First-principles data

| compound | symmetry | theory | phonon energy ħω below which 50% of the resistivity ρ(77 K) arises [meV] |
|---|---|---|---|
| InHfAu2 | Fm-3m, No. 225 | r2SCAN | 5.8 |